Calculated properties

Compound & Symmetry & System & Functional & Remark & Result \\
\hline
rock-salt PbPo & - & (001) surface plane, film thickness 16.4 Å & GGA-PBEsol & - & electron affinity (EA) 4.13 eV \\
Ti3GeO8 & P2 & neutral O vacancy (site 3 of 4), 24-atom cell & r2SCAN+D3(BJ)-ATM & - & computed largest energy gap near the Fermi level 2.031 eV; computed E$_{LUMO}$ − E$_{HOMO}$ 2.031 eV \\
Al$_2$Se$_3$ (aluminum selenide) & - & (110) thin film, around 7 Å in thickness & DFT-LDA & - & electron affinity (EA) 4.14 eV \\
FePtPd2 & P4/mmm & neutral Pd-on-Fe antisite, 32-atom cell & GGA-PBEsol & - & DOS within ~0.4 eV of E$_F$ 0.992 states/eV per atom; spin polarization near the Fermi level -31.54 %; total spin moment m$_s$ of the cell 30.18 Bohr magnetons; largest atomic spin magnetic moment 3.311 Bohr magnetons \\
Mo$_2$HfTaC$_2$N$_2$ & C2/m & - & PET-MAD-S 1.6 (machine-learned potential) & - & Debye temperature from elastic constants 515.3 K \\
LaTaGe (lanthanum tantalum germanide) & - & (100) thin film, about 8 Å thick, orientation given in the ordered crystal's axes, with yttrium in place of the outermost lanthanum & HISS & - & computed energy band gap 0.00 eV \\
MgSO$_4$ & I4$_1$/amd & (110) surface plane, film thickness 11.6 Å & HISS & - & computed energy band gap 8.24 eV \\
PdNi$_2$Au$_3$Sn$_6$ intermetallic & P-3m1 & (10-10) surface plane, film thickness 7.1 Å & HSE & - & DOS within ~0.2 eV of E$_F$ 0.445 states/eV per atom \\
Rh$_2$WO$_6$ (rhodium tungsten oxide) & P4$_2$/mnm & (001) surface plane, film thickness 18.0 Å & BLYP & - & workfunction 4.06 eV \\
FrLiWO$_4$ (francium lithium tungsten oxide) & I-4 & neutral lithium on the tungsten site (Li$_{\mathrm{W}}$), 28 atoms/cell & r²SCAN & doubtful: the cell's symmetry or starting geometry may have kept it from a lower structure & total spin moment m$_s$ of the cell 5 Bohr magnetons; largest atomic spin magnetic moment 1.042 Bohr magnetons \\
Co$_4$Cu intermetallic & I4/m & (101) surface plane, film thickness 8.9 Å & r2SCAN+rVV10 & - & magnetization M 1.52 μB per atom \\
Sc6Se5 & C2/m & - & r²SCAN & - & DOS within ~0.4 eV of E$_F$ 0.617 states/eV per atom \\
PtAgO$_2$ (platinum silver oxide) & C2/m & (010) surface plane, film thickness 7.7 Å & optB86b-vdW & doubtful: it includes the strain energy of another functional's geometry & surface energy γ 1.84 J/m^2 \\
Ge$_3$Si$_2$C & P3m1 & (11-20) surface plane, film thickness 9.2 Å & r²SCAN & - & ionisation energy 4.64 eV \\
HfZr$_7$N$_4$ (hafnium zirconium nitride) & P3m1 & - & r²SCAN & - & cell volume per atom 16.3 Å3/atom \\
Li$_5$GaS$_4$ (lithium gallium sulfide) & P2$_1$/m & - & LC-ωPBE & - & computed largest energy gap near the Fermi level 8.786 eV; computed E$_{LUMO}$ − E$_{HOMO}$ 8.786 eV \\